First-principles data

According to DD-RSH-CAM, potassium at the zirconium position (K(Zr)) in zirconium silicate (No. 141) (remark: this charge state isn't settled) has a dNN(K–O) at q = +1 of 2.38 Å, an off-center displacement of K (charge state +1) of 0.34 Å, a dNN(K–O) at q = 0 of 2.31 Å, an off-center displacement of K (charge state 0) of 0.23 Å, a dNN(K–O) at q = -1 of 2.31 Å and an off-center displacement of K (charge state -1) of 0.21 Å.